Simulation summary

r²SCAN gives the (010) surface of In2B2As3Sb [Cm] (3.7 Å film) an average distance from each atom to its closest neighbor of 2.177 angstrom, a vertical distance between the film's topmost and bottommost nuclei of 3.096 angstrom and a minimum distance between any two atoms of 1.975 angstrom.
HSE06 gives the (100) surface of AuInTe2 [P21] (20.5 Å film) a VBM depth below vacuum of 5.45 eV.